First-principles data

## gaseous BiBr3, name: bismuth tribromide
ωB97M-V without VV10//ωB97X-D3(BJ) results
μ$_{tot}$: 3.30 D